Computed values

According to ωB97M-V/SMD//B3LYP-D4, the aqueous cleavage of the Si-O bond of Si(OH)2F-OSiH3 (a cluster model of SiO2) by H3PO4 (3 further explicit waters, etchant at 1 mol/L, associative path) (remark: this method missed its lab check) has a Gibbs energy of the intermediate relative to the separated reactants (adduct, 25 °C) of 26.9 kJ/mol.
According to ωB97M-V/SMD//B3LYP-D4, aqueous OH⁻ attack on the Si-H bond of Si(SiH3)2F-H, a cluster model of silicon, in the presence of N(CH3)4⁺ (1 M pre-complexed etchant, +3 explicit H2O, associative route) (remark: this method missed its lab check) has a Gibbs energy of the intermediate relative to the separated reactants (adduct, 25 °C) of -27.6 kJ/mol, a Gibbs energy of the second transition state relative to the separated reactants (Si-H breaks and 2 H transfers, 25 °C) of 25.5 kJ/mol and a Gibbs energy of the product complex relative to the separated reactants (25 °C) of -99.2 kJ/mol.